First-principles data

* wurtzite magnesium selenide, -2% biaxial strain parallel to (0001): DFT-PBEsol conduction-band effective mass 0.19 m_0
* LiNCO in R3m, rhombohedral: GLLB-SC conduction-band effective mass 0.70 m_0
* zinc-blende boron monoarsenide, +3% biaxial strain parallel to (001), zero out-of-plane strain: revPBE conduction-band effective mass 0.31 m_0
* AlInScN3 in P3m1, trigonal: DFT-PBE conduction-band effective mass 0.54 m_0
* ordered Ga0.5Al0.5Sb in P-4m2, tetragonal, +2.4% biaxial strain parallel to (001), zero out-of-plane strain: rSCAN (remark: doubtful) conduction-band effective mass 0.04 m_0
* zinc-blende ZnSe in F-43m: rSCAN conduction-band effective mass 0.13 m_0; vs expt.: electron mass = 0.14 m_e (zincblende)
* B2AsSb in R3m, rhombohedral, at 4 GPa: DFT-PBEsol conduction-band effective mass 0.30 m_0
* hexagonal trilithium antimonide: PBE+D3(BJ) conduction-band effective mass 0.27 m_0